DFT results

Within HSE06 on r2SCAN geometries, an H atom (of a hydroxyl; nearest O at 0.984 and 1.84 Å; its O has Zn at 1.97 Å (which has 4 O), Zn at 2.05 Å (4 O), In at 2.22 Å (5 O)) at an O vacancy holding two H (charge +2; as one H on metal and a hydroxyl; the missing O was bonded to 3 Ga; nearest metals Ga at 1.6 Å, Ga at 2.1 Å, Ga at 2.7 Å, Ga at 2.9 Å and In at 3.4 Å) in amorphous InGaZnO4 (cooled at 3 K/ps) (remark: such values missed their lab check, which had only other elements; a learned potential made the glass; includes a lasting rearrangement of the glass) is found to have a C_Q(²H) of 0.241 MHz and an electric field gradient asymmetry parameter of 0.01.